Relaxed structures from a DFT study of F at the (20-21)[1-210] symmetric tilt grain boundary in hcp Ru

They can include metastable forms and reference structures, such as a clean host or a free molecule. Learned potentials proposed many of the starting structures, and made any amorphous part.

A periodic cell (FRu131), relaxed in r2SCAN with the first 18 atoms held:
132
Lattice="8.1123 0 0 -4.0562 8.8405 0 0 0 25.0707" pbc="T T T"
Ru 1.352 1.648 0
Ru 4.056 1.648 0
Ru 6.76 1.648 0
Ru -1.352 8.221 0
Ru 1.352 8.221 0
Ru 4.056 8.221 0
Ru -1.352 4.112 1.175
Ru 1.352 4.112 1.175
Ru 4.056 4.112 1.175
Ru -2.704 6.351 1.331
Ru 0 6.351 1.331
Ru 2.704 6.351 1.331
Ru -2.704 6.351 23.74
Ru 0 6.351 23.74
Ru 2.704 6.351 23.74
Ru -1.352 4.112 23.895
Ru 1.352 4.112 23.895
Ru 4.056 4.112 23.895
Ru 1.349 0.004 2.205
Ru 4.053 0.004 2.204
Ru 6.758 0.004 2.205
Ru 0 2.248 2.368
Ru 2.703 2.248 2.372
Ru 5.409 2.248 2.373
Ru -0.001 4.714 3.391
Ru 2.703 4.714 3.392
Ru 5.407 4.715 3.393
Ru -1.352 6.995 3.52
Ru 1.351 6.996 3.52
Ru 4.056 6.996 3.519
Ru -0.003 0.614 4.484
Ru 2.702 0.613 4.487
Ru 5.404 0.614 4.487
Ru 1.356 2.864 4.663
Ru 4.056 2.864 4.663
Ru 6.757 2.863 4.663
Ru 4.052 5.348 5.617
Ru -1.355 5.354 5.616
Ru 1.347 5.354 5.616
Ru -2.703 7.61 5.806
Ru 0 7.609 5.808
Ru 2.704 7.61 5.806
Ru 1.349 1.23 6.731
Ru 4.052 1.228 6.738
Ru 6.756 1.229 6.732
Ru 0 3.492 6.916
Ru 2.691 3.501 6.936
Ru 5.421 3.502 6.937
Ru -2.7 5.985 7.879
Ru -0.002 5.964 7.897
Ru 2.693 5.984 7.879
Ru 4.056 8.23 8.046
Ru -1.355 8.224 8.063
Ru 1.353 8.225 8.063
Ru 2.702 1.849 9.02
Ru 5.403 1.848 9.021
Ru -0.004 1.861 9.015
Ru 4.055 4.117 9.134
Ru -1.359 4.118 9.155
Ru 1.357 4.118 9.154
Ru -1.376 6.614 10.144
Ru 1.37 6.615 10.143
Ru 4.053 6.623 10.15
Ru 1.357 0.011 10.331
Ru 6.753 0.009 10.331
Ru -0.001 8.832 10.337
Ru 1.319 2.476 11.21
Ru 4.051 2.475 11.21
Ru 6.782 2.473 11.209
Ru 2.758 4.732 11.337
Ru 5.35 4.731 11.336
F -0.011 5.259 11.645
Ru -0.002 0.614 12.535
Ru 2.691 0.624 12.539
Ru 5.415 0.624 12.54
Ru -2.713 7.18 12.528
Ru 2.701 7.182 12.528
Ru -0.004 7.235 12.624
Ru 0 4.686 13.695
Ru 2.696 4.712 13.681
Ru 5.415 4.711 13.682
Ru 1.347 2.473 13.861
Ru 4.052 2.48 13.869
Ru 6.757 2.474 13.86
Ru -2.706 8.816 14.743
Ru -0.001 8.824 14.741
Ru 2.704 8.815 14.742
Ru -1.359 6.587 14.897
Ru 1.354 6.587 14.896
Ru 4.053 6.568 14.894
Ru -1.341 4.13 15.894
Ru 1.338 4.128 15.894
Ru 4.055 4.118 15.92
Ru -0.002 1.836 16.05
Ru 2.702 1.85 16.056
Ru 5.407 1.85 16.055
Ru -1.354 8.222 17.012
Ru 1.352 8.222 17.011
Ru 4.056 8.215 17.014
Ru -2.704 5.964 17.192
Ru -0.003 5.973 17.19
Ru 2.7 5.964 17.193
Ru 0.001 3.484 18.142
Ru 2.708 3.481 18.153
Ru 5.406 3.481 18.152
Ru 1.348 1.225 18.337
Ru 4.053 1.222 18.335
Ru 6.758 1.224 18.336
Ru -2.704 7.606 19.264
Ru 0 7.606 19.264
Ru 2.704 7.606 19.264
Ru -1.355 5.345 19.451
Ru 1.349 5.346 19.451
Ru 4.053 5.348 19.45
Ru 1.351 2.859 20.406
Ru 4.056 2.859 20.405
Ru 6.762 2.859 20.406
Ru -0.001 0.608 20.586
Ru 2.702 0.609 20.586
Ru 5.407 0.609 20.587
Ru 1.351 6.991 21.55
Ru 4.055 6.99 21.549
Ru -1.353 6.991 21.55
Ru -0.001 4.712 21.68
Ru 2.703 4.71 21.68
Ru 5.407 4.71 21.68
Ru -0.001 2.246 22.702
Ru 2.704 2.247 22.701
Ru 5.408 2.246 22.702
Ru 1.35 0.002 22.864
Ru 4.054 0.001 22.864
Ru 6.758 0.001 22.864

A slab (FRu132), relaxed in r2SCAN with the first 18 atoms held:
133
Lattice="8.1123 0 0 -4.0562 8.8405 0 0 0 36.81" pbc="T T F"
Ru -2.703 6.355 17.641
Ru 0.001 6.355 17.641
Ru 2.705 6.355 17.641
Ru -1.351 4.115 17.792
Ru 1.353 4.115 17.792
Ru 4.057 4.115 17.792
Ru 1.353 1.653 18.969
Ru 4.057 1.653 18.969
Ru 6.761 1.653 18.969
Ru -1.351 8.226 18.97
Ru 1.353 8.226 18.97
Ru 4.057 8.226 18.97
Ru -1.351 4.113 20.148
Ru 1.353 4.113 20.148
Ru 4.057 4.113 20.148
Ru -2.703 6.352 20.296
Ru 0.001 6.352 20.296
Ru 2.705 6.352 20.296
F 6.762 1.056 4.888
Ru -0.007 0.574 6.429
Ru 5.416 0.576 6.43
Ru 2.705 0.609 6.492
Ru -2.701 7.237 6.704
Ru -0.005 7.236 6.704
Ru 2.703 7.178 6.706
Ru 0.004 4.71 7.571
Ru 2.706 4.695 7.578
Ru 5.408 4.712 7.571
Ru 1.339 2.473 7.715
Ru 4.073 2.472 7.716
Ru 6.762 2.505 7.744
Ru -2.701 8.829 8.644
Ru -0.001 8.829 8.643
Ru 2.705 8.824 8.628
Ru -1.353 6.59 8.837
Ru 1.349 6.586 8.838
Ru 4.056 6.586 8.838
Ru -1.352 4.139 9.767
Ru 1.354 4.131 9.763
Ru 4.056 4.131 9.763
Ru -0.003 1.859 9.941
Ru 2.704 1.861 9.946
Ru 5.412 1.859 9.941
Ru -1.351 8.222 10.936
Ru 1.355 8.226 10.915
Ru 4.055 8.226 10.915
Ru -2.706 5.958 11.109
Ru 0.002 5.958 11.11
Ru 2.704 5.959 11.106
Ru 0.001 3.488 12.048
Ru 2.705 3.487 12.05
Ru 5.41 3.488 12.049
Ru 1.349 1.233 12.229
Ru 4.056 1.232 12.229
Ru 6.759 1.233 12.228
Ru -2.702 7.612 13.174
Ru 0 7.612 13.174
Ru 2.705 7.612 13.174
Ru -1.354 5.348 13.356
Ru 4.054 5.35 13.356
Ru 1.35 5.35 13.356
Ru 1.353 2.865 14.298
Ru 4.057 2.864 14.298
Ru 6.761 2.865 14.299
Ru 0 0.614 14.487
Ru 2.704 0.617 14.486
Ru 5.408 0.615 14.487
Ru -1.352 6.997 15.447
Ru 4.055 6.996 15.45
Ru 1.354 6.996 15.45
Ru 0 4.713 15.584
Ru 2.705 4.714 15.583
Ru 5.409 4.714 15.584
Ru 0 2.25 16.599
Ru 5.409 2.25 16.599
Ru 2.705 2.251 16.597
Ru 1.351 0.006 16.762
Ru 4.055 0.006 16.762
Ru 6.759 0.006 16.762
Ru 1.351 0.005 21.171
Ru 4.055 0.005 21.171
Ru 6.759 0.005 21.171
Ru 0 2.249 21.343
Ru 2.704 2.249 21.343
Ru 5.408 2.249 21.343
Ru 0.001 4.718 22.356
Ru 2.705 4.718 22.356
Ru 5.409 4.718 22.356
Ru -1.352 6.998 22.492
Ru 1.352 6.998 22.492
Ru 4.056 6.998 22.492
Ru 0 0.612 23.452
Ru 2.704 0.612 23.452
Ru 5.408 0.612 23.452
Ru 1.353 2.864 23.626
Ru 4.057 2.865 23.626
Ru 6.761 2.865 23.626
Ru -1.353 5.351 24.587
Ru 1.351 5.351 24.587
Ru 4.055 5.351 24.587
Ru -2.703 7.605 24.768
Ru 0.001 7.605 24.768
Ru 2.705 7.605 24.768
Ru 1.351 1.231 25.696
Ru 4.056 1.231 25.696
Ru 6.76 1.231 25.696
Ru 0 3.495 25.881
Ru 2.704 3.495 25.881
Ru 5.409 3.495 25.881
Ru -2.704 5.972 26.867
Ru 0 5.972 26.867
Ru 2.704 5.972 26.867
Ru -1.351 8.244 27.046
Ru 1.353 8.244 27.046
Ru 4.057 8.244 27.046
Ru -0.001 1.856 27.968
Ru 2.703 1.856 27.968
Ru 5.407 1.856 27.968
Ru -1.352 4.096 28.169
Ru 1.352 4.096 28.169
Ru 4.056 4.096 28.169
Ru -1.348 6.604 29.091
Ru 1.356 6.604 29.091
Ru 4.06 6.604 29.091
Ru -2.702 8.826 29.239
Ru 0.003 8.826 29.239
Ru 2.707 8.826 29.239
Ru 1.351 2.49 30.113
Ru 4.055 2.49 30.113
Ru 6.759 2.49 30.113
Ru 0 4.704 30.305
Ru 2.705 4.704 30.305
Ru 5.409 4.704 30.305

A slab (FRu132), relaxed in r2SCAN with the first 18 atoms held:
133
Lattice="8.1123 0 0 -4.0562 8.8405 0 0 0 36.81" pbc="T T F"
Ru -2.703 6.355 17.641
Ru 0.001 6.355 17.641
Ru 2.705 6.355 17.641
Ru -1.351 4.115 17.792
Ru 1.353 4.115 17.792
Ru 4.057 4.115 17.792
Ru 1.353 1.653 18.969
Ru 4.057 1.653 18.969
Ru 6.761 1.653 18.969
Ru -1.351 8.226 18.97
Ru 1.353 8.226 18.97
Ru 4.057 8.226 18.97
Ru -1.351 4.113 20.148
Ru 1.353 4.113 20.148
Ru 4.057 4.113 20.148
Ru -2.703 6.352 20.296
Ru 0.001 6.352 20.296
Ru 2.705 6.352 20.296
Ru 0.001 0.596 6.502
Ru 2.705 0.596 6.502
Ru 5.409 0.596 6.502
Ru -2.706 7.223 6.694
Ru -0.001 7.223 6.694
Ru 2.703 7.223 6.694
Ru 0.002 4.714 7.568
Ru 2.706 4.714 7.568
Ru 5.411 4.714 7.568
Ru 1.356 2.493 7.721
Ru 4.06 2.493 7.721
Ru 6.764 2.493 7.721
Ru -2.704 8.825 8.64
Ru 0 8.825 8.64
Ru 2.704 8.825 8.64
Ru -1.353 6.585 8.838
Ru 1.351 6.585 8.838
Ru 4.055 6.585 8.838
Ru -1.351 4.135 9.763
Ru 1.353 4.135 9.763
Ru 4.057 4.135 9.763
Ru 0 1.865 9.946
Ru 2.704 1.865 9.946
Ru 5.408 1.865 9.946
Ru -1.351 8.227 10.924
Ru 1.353 8.227 10.924
Ru 4.057 8.227 10.924
Ru -2.704 5.961 11.106
Ru 0 5.961 11.106
Ru 2.704 5.961 11.106
Ru 0.002 3.489 12.049
Ru 2.706 3.489 12.048
Ru 5.41 3.489 12.049
Ru 1.351 1.235 12.228
Ru 4.055 1.235 12.228
Ru 6.759 1.235 12.228
Ru -2.703 7.613 13.176
Ru 0.001 7.613 13.176
Ru 2.705 7.613 13.176
Ru -1.354 5.352 13.356
Ru 1.35 5.352 13.356
Ru 4.054 5.352 13.356
Ru 1.353 2.867 14.298
Ru 4.057 2.867 14.298
Ru 6.761 2.867 14.298
Ru 0 0.617 14.487
Ru 2.704 0.616 14.487
Ru 5.408 0.617 14.487
Ru -1.352 6.998 15.449
Ru 1.352 6.998 15.449
Ru 4.056 6.998 15.449
Ru 0.001 4.714 15.584
Ru 2.705 4.714 15.584
Ru 5.409 4.714 15.584
Ru 0.001 2.251 16.598
Ru 2.704 2.251 16.598
Ru 5.409 2.251 16.598
Ru 1.351 0.007 16.763
Ru 4.055 0.007 16.763
Ru 6.759 0.008 16.762
Ru 1.351 0.005 21.172
Ru 4.054 0.005 21.172
Ru 6.759 0.005 21.171
Ru -0.001 2.249 21.342
Ru 2.704 2.25 21.343
Ru 5.408 2.249 21.342
Ru 0 4.718 22.356
Ru 2.705 4.718 22.355
Ru 5.409 4.718 22.356
Ru -1.352 6.998 22.495
Ru 1.353 6.998 22.491
Ru 4.056 6.997 22.491
Ru -0.002 0.612 23.452
Ru 2.703 0.612 23.451
Ru 5.409 0.612 23.452
Ru 1.354 2.863 23.626
Ru 4.057 2.863 23.626
Ru 6.761 2.866 23.626
Ru -1.353 5.352 24.586
Ru 1.351 5.352 24.585
Ru 4.055 5.352 24.585
Ru -2.703 7.606 24.765
Ru 0 7.606 24.765
Ru 2.706 7.609 24.772
Ru 1.346 1.227 25.701
Ru 4.059 1.228 25.701
Ru 6.759 1.236 25.697
Ru 0.002 3.495 25.88
Ru 2.704 3.496 25.874
Ru 5.407 3.495 25.88
Ru -2.706 5.977 26.867
Ru 0.001 5.977 26.866
Ru 2.705 5.974 26.867
Ru -1.352 8.252 27.047
Ru 1.362 8.247 27.054
Ru 4.047 8.248 27.053
Ru -0.002 1.859 27.973
Ru 2.703 1.86 27.963
Ru 5.408 1.858 27.973
Ru -1.352 4.1 28.143
Ru 1.345 4.09 28.162
Ru 4.063 4.09 28.161
Ru -1.35 6.59 29.087
Ru 1.345 6.597 29.089
Ru 4.067 6.596 29.088
Ru -2.687 8.815 29.23
Ru -0.014 8.814 29.229
Ru 2.706 8.823 29.267
Ru 1.38 2.495 30.106
Ru 4.023 2.493 30.106
Ru 6.756 2.48 30.207
Ru -0.003 4.671 30.291
Ru 2.704 4.733 30.283
Ru 5.412 4.67 30.291
F 6.765 0.692 31.261

A slab (FRu132), relaxed in r2SCAN with the first 18 atoms held:
133
Lattice="8.1123 0 0 -4.0562 8.8405 0 0 0 36.81" pbc="T T F"
Ru -2.703 6.355 17.641
Ru 0.001 6.355 17.641
Ru 2.705 6.355 17.641
Ru -1.351 4.115 17.792
Ru 1.353 4.115 17.792
Ru 4.057 4.115 17.792
Ru 1.353 1.653 18.969
Ru 4.057 1.653 18.969
Ru 6.761 1.653 18.969
Ru -1.351 8.226 18.97
Ru 1.353 8.226 18.97
Ru 4.057 8.226 18.97
Ru -1.351 4.113 20.148
Ru 1.353 4.113 20.148
Ru 4.057 4.113 20.148
Ru -2.703 6.352 20.296
Ru 0.001 6.352 20.296
Ru 2.705 6.352 20.296
Ru 0.001 0.598 6.501
Ru 2.705 0.598 6.501
Ru 5.409 0.598 6.501
Ru -2.705 7.225 6.693
Ru -0.001 7.225 6.693
Ru 2.703 7.225 6.693
Ru 0.003 4.716 7.567
Ru 2.707 4.716 7.567
Ru 5.411 4.716 7.567
Ru 1.356 2.495 7.72
Ru 4.06 2.494 7.72
Ru 6.764 2.494 7.72
Ru -2.704 8.827 8.639
Ru 0.001 8.827 8.639
Ru 2.705 8.827 8.639
Ru -1.353 6.586 8.837
Ru 1.351 6.586 8.837
Ru 4.055 6.586 8.837
Ru -1.351 4.137 9.762
Ru 1.353 4.137 9.762
Ru 4.057 4.137 9.762
Ru 0.001 1.867 9.946
Ru 2.705 1.867 9.945
Ru 5.409 1.867 9.945
Ru -1.351 8.228 10.924
Ru 1.353 8.228 10.924
Ru 4.057 8.228 10.924
Ru -2.704 5.963 11.105
Ru 0.001 5.963 11.105
Ru 2.705 5.963 11.105
Ru 0.002 3.49 12.048
Ru 2.706 3.49 12.048
Ru 5.41 3.49 12.048
Ru 1.351 1.236 12.227
Ru 4.056 1.236 12.227
Ru 6.76 1.236 12.227
Ru -2.703 7.614 13.176
Ru 0.001 7.614 13.176
Ru 2.705 7.614 13.176
Ru -1.354 5.353 13.356
Ru 1.35 5.353 13.356
Ru 4.054 5.353 13.356
Ru 1.353 2.867 14.297
Ru 4.057 2.868 14.297
Ru 6.761 2.868 14.297
Ru 0 0.617 14.486
Ru 2.704 0.617 14.487
Ru 5.408 0.617 14.487
Ru -1.352 6.998 15.449
Ru 1.352 6.998 15.449
Ru 4.056 6.999 15.449
Ru 0.001 4.715 15.583
Ru 2.705 4.715 15.583
Ru 5.409 4.715 15.583
Ru 0 2.251 16.597
Ru 2.705 2.252 16.597
Ru 5.409 2.251 16.598
Ru 1.351 0.008 16.763
Ru 4.055 0.008 16.763
Ru 6.759 0.008 16.763
Ru 1.351 0.005 21.172
Ru 4.055 0.005 21.171
Ru 6.759 0.005 21.171
Ru 0.001 2.249 21.342
Ru 2.704 2.249 21.342
Ru 5.408 2.249 21.344
Ru 0.001 4.717 22.357
Ru 2.705 4.717 22.357
Ru 5.409 4.72 22.357
Ru -1.352 6.997 22.491
Ru 1.352 6.998 22.491
Ru 4.057 6.997 22.491
Ru 0.001 0.612 23.452
Ru 2.703 0.612 23.452
Ru 5.408 0.611 23.455
Ru 1.353 2.864 23.627
Ru 4.058 2.864 23.627
Ru 6.761 2.864 23.627
Ru -1.352 5.35 24.588
Ru 1.351 5.351 24.586
Ru 4.054 5.35 24.588
Ru -2.703 7.606 24.769
Ru 0.001 7.604 24.769
Ru 2.707 7.604 24.768
Ru 1.352 1.233 25.698
Ru 4.056 1.23 25.69
Ru 6.759 1.23 25.69
Ru 0.001 3.492 25.89
Ru 2.705 3.493 25.89
Ru 5.409 3.487 25.871
Ru -2.704 5.972 26.863
Ru 0.003 5.972 26.866
Ru 2.702 5.972 26.866
Ru 4.06 8.247 27.05
Ru 1.353 8.252 27.041
Ru -1.353 8.247 27.05
Ru 0.004 1.861 27.982
Ru 2.697 1.861 27.982
Ru 5.407 1.865 27.967
Ru -1.35 4.105 28.17
Ru 1.353 4.106 28.164
Ru 4.055 4.105 28.17
Ru -1.348 6.583 29.094
Ru 1.354 6.606 29.081
Ru 4.057 6.583 29.094
Ru 1.353 0 29.239
Ru -0.001 8.817 29.238
Ru 2.711 8.815 29.237
Ru 1.35 2.484 30.128
Ru 4.088 2.478 30.099
Ru 6.727 2.479 30.099
Ru -0.028 4.735 30.336
Ru 2.733 4.733 30.334
Ru 5.409 4.717 30.311
F 1.351 3.882 31.881

A slab (FRu131), relaxed in r2SCAN with the first 18 atoms held:
132
Lattice="8.1123 0 0 -4.0562 8.8405 0 0 0 36.81" pbc="T T F"
Ru -2.703 6.355 17.641
Ru 0.001 6.355 17.641
Ru 2.705 6.355 17.641
Ru -1.351 4.115 17.792
Ru 1.353 4.115 17.792
Ru 4.057 4.115 17.792
Ru 1.353 1.653 18.969
Ru 4.057 1.653 18.969
Ru 6.761 1.653 18.969
Ru -1.351 8.226 18.97
Ru 1.353 8.226 18.97
Ru 4.057 8.226 18.97
Ru -1.351 4.113 20.148
Ru 1.353 4.113 20.148
Ru 4.057 4.113 20.148
Ru -2.703 6.352 20.296
Ru 0.001 6.352 20.296
Ru 2.705 6.352 20.296
Ru 0.001 0.596 6.502
Ru 2.705 0.596 6.502
Ru 5.409 0.596 6.502
Ru -2.706 7.224 6.694
Ru -0.002 7.224 6.694
Ru 2.702 7.224 6.694
Ru 0.002 4.714 7.568
Ru 2.706 4.715 7.568
Ru 5.41 4.715 7.568
Ru 1.355 2.493 7.721
Ru 4.059 2.493 7.721
Ru 6.763 2.493 7.721
Ru -2.704 8.826 8.64
Ru 0 8.826 8.64
Ru 2.704 8.826 8.64
Ru -1.354 6.585 8.838
Ru 1.351 6.585 8.838
Ru 4.055 6.585 8.838
Ru -1.352 4.136 9.763
Ru 1.352 4.136 9.763
Ru 4.057 4.136 9.763
Ru 0 1.866 9.946
Ru 2.704 1.866 9.946
Ru 5.408 1.866 9.946
Ru -1.351 8.227 10.924
Ru 1.353 8.227 10.924
Ru 4.057 8.227 10.924
Ru -2.704 5.962 11.105
Ru 0 5.962 11.106
Ru 2.704 5.962 11.105
Ru 0.002 3.49 12.048
Ru 2.706 3.49 12.048
Ru 5.41 3.49 12.048
Ru 1.351 1.235 12.228
Ru 4.055 1.235 12.228
Ru 6.759 1.235 12.228
Ru -2.703 7.614 13.176
Ru 0.001 7.614 13.176
Ru 2.705 7.614 13.176
Ru -1.354 5.352 13.356
Ru 1.35 5.352 13.356
Ru 4.054 5.352 13.356
Ru 1.353 2.867 14.298
Ru 4.057 2.867 14.298
Ru 6.761 2.867 14.298
Ru 0 0.617 14.487
Ru 2.704 0.617 14.487
Ru 5.408 0.617 14.487
Ru -1.352 6.998 15.449
Ru 1.352 6.998 15.449
Ru 4.056 6.998 15.448
Ru 0.001 4.715 15.583
Ru 2.705 4.715 15.584
Ru 5.409 4.715 15.584
Ru 0 2.251 16.597
Ru 2.704 2.251 16.598
Ru 5.408 2.251 16.598
Ru 1.351 0.008 16.762
Ru 4.055 0.007 16.763
Ru 6.759 0.008 16.762
Ru 1.35 0.005 21.17
Ru 4.055 0.005 21.171
Ru 6.761 0.005 21.17
Ru 0 2.25 21.344
Ru 2.704 2.25 21.344
Ru 5.409 2.25 21.343
Ru 0.001 4.716 22.356
Ru 2.705 4.719 22.36
Ru 5.409 4.72 22.36
Ru -1.352 6.997 22.49
Ru 1.353 6.997 22.489
Ru 4.057 6.998 22.491
Ru -0.001 0.612 23.451
Ru 2.708 0.611 23.453
Ru 5.404 0.611 23.453
Ru 1.357 2.864 23.627
Ru 4.058 2.866 23.626
Ru 6.758 2.864 23.627
Ru 4.055 5.346 24.592
Ru -1.353 5.354 24.585
Ru 1.349 5.353 24.584
Ru -2.703 7.607 24.768
Ru 0.001 7.603 24.768
Ru 2.705 7.606 24.769
Ru 1.352 1.231 25.696
Ru 4.055 1.228 25.678
Ru 6.758 1.23 25.695
Ru 0 3.496 25.883
Ru 2.693 3.499 25.892
Ru 5.421 3.499 25.892
Ru -2.696 5.975 26.869
Ru -0.001 5.963 26.883
Ru 2.695 5.974 26.869
Ru -1.351 8.246 27.047
Ru 1.352 8.245 27.047
Ru 4.057 8.255 27.036
Ru -0.001 1.867 27.952
Ru 2.701 1.86 27.975
Ru 5.41 1.859 27.975
Ru -1.335 4.084 28.164
Ru 1.335 4.085 28.161
Ru 4.057 4.103 28.16
Ru -1.341 6.595 29.073
Ru 1.34 6.595 29.075
Ru 4.056 6.653 29.066
Ru 1.369 0.008 29.24
Ru 6.746 0.006 29.238
Ru 0.002 8.806 29.236
Ru 1.291 2.49 30.124
Ru 4.055 2.482 30.093
Ru 6.816 2.487 30.125
Ru 2.772 4.717 30.256
Ru 5.34 4.717 30.258
F -0.002 2.967 31.696
